Computed values

Compound  Functional  Remark  r(Ta–N) within the adsorbate [angstrom]
Ta(CH3O)4(NH2) adsorbed on the N termination of epsilon-TaN(10-11)  rev-vdW-DF2  a bond is so stretched that an adsorbate may be little more than its pieces; some starts fell apart, so it may be short-lived  2.23